[PET-OMat-S (machine-learned potential)] CdZn4Se4Te (space group Imm2): heat of formation = -0.6 eV/atom